DFT results

Ge1 Se2, sheet, under an in-plane biaxial strain of +0.8% by PET-MAD-S 1.6 (machine-learned potential) → wavenumber of the lowest-lying optical phonon at the Brillouin zone centre (negative if imaginary) 83.37 cm⁻¹
Ge1 Ni3 Pt1 Si3 [Pm, monoclinic] by PBEsol → unit-cell parameter a 5.234 Å, unit-cell edge length b 3.452 Å, unit-cell parameter c 5.731 Å, density ρ 8.468 g/cm3, average nearest-neighbour interatomic distance 2.306 Å, interaxial angle β in the conventional cell 90.53 degrees
P [Cmce, orthorhombic] by RPBE → calculated band gap Eg 0.00 eV; vs lab value: band gap = 0.31 eV (black, electrical and photoconductivity measurements)
Hg1 Se1 Te2 Zn2 [P3m1, trigonal], under biaxial strain of +4.5% in the (10-10) plane by r2SCAN → unit-cell parameter c 11.07 Å, density ρ 6.076 g/cm3, average nearest-neighbour interatomic distance 2.616 Å, minimum first-shell coordination distance d_min of Hg 2.715 Å, d_max from Hg to its first coordination shell 2.896 Å, strain component in the direction normal to (10-10) -3.597 %
Ge3 S4 Sn1 [Pm, monoclinic], -0.5% [100] uniaxial strain by PET-OMAD-S (machine-learned potential) → volume per atom 20.7 A^3/atom
MoRu2Al [Fm-3m] by r2SCAN → calculated band gap Eg 0.00 eV
SnWO5 [I4mm], on the lattice of TiWO5 by PBEsol (remark: doubtful) → hole effective mass (harmonic mean over directions) 1.398 m0
Ga3As2Sb [I-4m2], on the lattice of Al3As2Sb by PET-OMAD-S (machine-learned potential) → polycrystalline shear modulus in the Voigt-Reuss-Hill approximation 33.59 GPa, aggregate Young's modulus Y (VRH) 83.53 GPa, elastic tensor component C11 105.1 GPa, elastic tensor component C12 19.92 GPa, elastic tensor component C13 39.00 GPa, elastic tensor component C33 81.96 GPa